DFT results

At the rev-vdW-DF2//r2SCAN+rVV10 level, the etch step (*N)2(*NH)Si(NH2) + HF(g) + H2O(g) → (*N)2SiF(NH2)···*NH2 + H2O(g) (HF adding across the Si-N back bond (to *NH), with H2O as the proton's relay) on beta-Si3N4 (0001) surface bearing 6.0 NH2 and 6.0 NH per nm² (1.50 nm² cell) (remark: not checked against measurements) shows a ΔE_co-ads of the two molecules prior to reaction (negative means binding) of -1.36 eV, a ΔE_r from isolated reactants to desorbed products of 0.55 eV, a reaction energy from the separated reactants to the separated products, at the best site found of 0.30 eV and an energy of the adsorbed products relative to the separated reactants, before desorption of -0.11 eV.

According to rev-vdW-DF2//r2SCAN+rVV10, the etch step (*O)SiF3 + HF(g) + MeOH(g) → *OH + CH3OH(g) + SiF4(g) (HF breaking the last Si-O back bond, with MeOH as the proton's relay; once the site has reacted with 2 HF) on OH-functionalized amorphous SiO2 at 4.1 OH/nm² (at the Si that starts bonded to F at 1.56, F at 1.57, F at 1.57 and O at 1.60 Å, whose 1.60 Å bond breaks, 1.45 nm² cell) (remark: not checked against measurements; one patch of a glass that a learned potential made; one site of one small amorphous model; the surface is metastable, as it has a lower form) has a pre-reaction coadsorption energy of the two molecules (negative values indicate binding) of -1.26 eV, a relative energy of the separated products (separated reactants = 0) of 0.08 eV, a reaction energy from separated reactants to separated products at the most favorable site found of -0.24 eV and a reaction energy ΔE_r (free reactants to adsorbed products, desorption excluded) of -0.84 eV.